Task: estimate the HSE12 result for the (100) orthorhombic TiV2WN2 surface in Imm2 (slab thickness = 5.9 Å).
Answer: computed band gap 0.00 eV

Task: estimate the LDA result for the (001) monoclinic Au3Ag2In2 surface in C2/m (slab thickness = 13.2 Å).
Answer: computed band gap 0.00 eV

Task: estimate the HSE06 result for monoclinic Mo2VSe6 in Cm (remark: doubtful).
Answer: computed band gap 0.47 eV

Experiment gives Ta3Au (Pm-3n) a band gap of 0 eV (A15, a metal, no gap).
Task: estimate the HSE06 result for A15 Ta3Au in Pm-3n.
Answer: computed band gap 0.00 eV

Q: What does HSE06 give for tetragonal Cu4MnTe4 in I-42m?
A: The computed band gap is 0.00 eV.

Q: What does HISS+SOC give for the (100) tetragonal RuGeSi surface in P4/nmm (slab thickness = 10.2 Å)?
A: The computed band gap is 0.00 eV.

Q: What does HSE06 give for the (010) orthorhombic Ta2NbAsP2 surface in Amm2 (slab thickness = 14.9 Å)?
A: The computed band gap is 0.00 eV.

Task: estimate the HISS result for the (110) monoclinic Fe4ZnGa surface in C2/m (slab thickness = 7.0 Å).
Answer: computed band gap 0.00 eV